DFT results

Calculations on tetragonal TlAlPo2 [I4/mcm] with PBEsol yield an extinction coefficient at 193 nm of 2.194.